DFT results

a shorted capacitor of tetragonal (P4mm) PbTiO3 (001) between Pt(001) electrodes, 9 cation planes thick, ending in TiO2, fcc Pt strained to fit the film, abrupt single-domain model, at the interface that the polarization points toward
functional: r2SCAN+rVV10
remark: not checked against measurements
areal density of O(film)–Pt(electrode) contacts: 13.3 per nm²
min. contact length (film O to electrode Pt): 2.37 Å
average length of interfacial contacts between O atoms of the film and Pt atoms of the electrode: 2.37 Å
areal density of Ti(film)–Pt(electrode) contacts: 26.6 per nm²
min. contact length (film Ti to electrode Pt): 2.81 Å
average length of interfacial contacts between Ti atoms of the film and Pt atoms of the electrode: 2.81 Å

short-circuited Pt/BaTiO3/Pt heterostructure (tetragonal P4mm film, all layers (001)-oriented), 17 cation planes thick, ending in TiO2, at -1% biaxial strain, fcc Pt strained to fit the film, abrupt single-domain model, at the interface that the polarization points toward
functional: r2SCAN+rVV10
remark: not checked against measurements
areal density of O(film)–Pt(electrode) contacts: 13.0 per nm²
min. contact length (film O to electrode Pt): 2.17 Å
average length of interfacial contacts between O atoms of the film and Pt atoms of the electrode: 2.17 Å
areal density of Ti(film)–Pt(electrode) contacts: 26.0 per nm²
min. contact length (film Ti to electrode Pt): 2.81 Å
average length of interfacial contacts between Ti atoms of the film and Pt atoms of the electrode: 2.81 Å